Simulation summary

## Co(EtCp)2 adsorbed on α-cristobalite SiO2(101) with 4.9 single silanols per nm², intact molecule, surface coverage 0.61 nm^-2
ωB97M-V//r2SCAN+rVV10 results
remark: the same calculation in r2SCAN+rVV10 missed its lab check
adsorption energy (negative if bound): -0.95 eV